* polar o-HfO$_2$ co-doped on the cation sublattice with Si (6.25%) and Ce (6.25%), zero pressure, one Hf$_{28}$Si$_2$Ce$_2$O$_{64}$ SQS: r2SCAN+rVV10 crystal volume per cation-sublattice site 33.63 Å³, ⟨δ$_{polar}$⟩ of the anions from fluorite sites 0.233 Å
* Gd-doped wurtzite GaN with Gd on 8.33% of cation sites, (0001) film, -3% biaxial strain, one Ga$_{44}$Gd$_4$N$_{48}$ SQS: r2SCAN+rVV10 crystal volume per cation-sublattice site 22.70 Å³, unit-cell c/a ratio 1.696, ⟨u⟩ 0.3699, σ$_∥$ (mean in-plane stress, tensile positive) -12.5 GPa
* ZB Al$_{0.75}$Sc$_{0.25}$N containing 4.17% calcium and 4.17% zirconium (cation basis), zero pressure, one Al$_{32}$Sc$_{12}$Zr$_2$Ca$_2$N$_{48}$ SQS: r2SCAN+rVV10 crystal volume per cation-sublattice site 23.55 Å³
* wurtzite AlN with Zn on 8.33% of the cation sites and Hf on 8.33% of the cation sites, stress-free, one quasi-random Al40Zn4Hf4N48 cell: r2SCAN+rVV10 crystal volume per cation-sublattice site 21.67 Å³, unit-cell c/a ratio 1.584, ⟨u⟩ 0.3852
* Dy-doped layered hexagonal GaN (33.3% of cation sites, layers held flat), zero pressure, one Ga$_{32}$Dy$_{16}$N$_{48}$ SQS: r2SCAN+rVV10 crystal volume per cation-sublattice site 26.13 Å³, unit-cell c/a ratio 1.365
* Hf$_{0.5}$Zr$_{0.5}$O$_2$:Al (Pca2₁, 6.25% cation-site substitution, 1.56% of O sites vacant for charge balance), (001) thin film, -1% epitaxial strain, one Hf$_{15}$Zr$_{15}$Al$_2$O$_{63}$ SQS supercell, lowest unconstrained path found for ferroelectric switching of 32 f.u.: r2SCAN+rVV10 V‡ per cation site 32.81 Å³, calculated E$_g$ (at the transition state) 4.00 eV
* HfO$_2$:Mg (Pca2₁, 3.12% cation-site substitution, 1.56% of O sites vacant for charge balance), film orientation (111), biaxial strain -1%, one Hf$_{31}$MgO$_{63}$ SQS, switching path: uniform, via Pbcm, oxygen through the cation planes: r2SCAN+rVV10 V‡ per cation site 32.26 Å³, calculated E$_g$ (at the transition state) 3.98 eV
* polar orthorhombic (Pca21) Hf0.5Zr0.5O2 with Ca on 3.12% of the cation sites and compensating vacancies on 1.56% of the O sites, stress-free, one quasi-random Zr16Hf15CaO63 cell, uniform polarization reversal with the polar and spacer layers swapping roles: r2SCAN+rVV10 (remark: the band's highest image may be no saddle; another path to the same state is lower) V‡ per cation site 36.43 Å³, calculated E$_g$ (at the transition state) 4.10 eV